Computed values

r2SCAN predicts that Co4 Fe1 Hf1 Mn2 in P4/mmm has a magnetic moment of 1.77 μB per atom.
PBEsol predicts that Ac1 Al2 Cd1 Mg1 in P42/mmc has a magnetic moment of 0.00 μB per atom.